Simulation summary

4H-BaRuO3 (P63/mmc) by PBEsol+DMFT -> maximum PM-phase persistent d-shell moment 0.742 Bohr magnetons, largest instantaneous d-shell moment m_inst 1.684 Bohr magnetons, mass enhancement factor 1.807
AgCuF3 (Pnma) by r2SCAN (remark: doubtful: it relaxed to a cell whose proportions differ from the given one's by over 8%) -> magnetic moment per atom 0.20 μB per atom